Computed values

With hybrid DFT (HSE06), we obtain for a Ni_Y center in cubic yttrium oxide (charge -2, spin 1/2, on the Y site with 6 O at a mean 2.28 Å, about C1 symmetry, nucleus: Y with 6 O at 2.22 to 2.33 Å, 3.24 Å from the atom with the most spin) (remark: hardly checked against measurements for such a metal; the isotropic part lacks core polarization) a ⁸⁹Y hyperfine A-tensor eigenvalue of smallest magnitude of 3.12 MHz, an intermediate-magnitude principal value of the ⁸⁹Y hyperfine tensor of 3.19 MHz and a ⁸⁹Y HFC principal value (largest in magnitude) of 3.68 MHz.